A (110)-oriented surface of Ba$_{2}$Ir$_{3}$O$_{8}$ (C2/m) (slab thickness = 5.6 Å) was studied in r²SCAN+D3(BJ)-ATM, where its density of states within about 0.2 eV of the Fermi energy equals 0.451 states/eV per atom.
A (010)-oriented surface of VMoAs$_{4}$ (Cm) (slab thickness = 8.2 Å) was studied in DFT-r2SCAN, where its density of states within about 0.2 eV of the Fermi energy equals 0.346 states/eV per atom.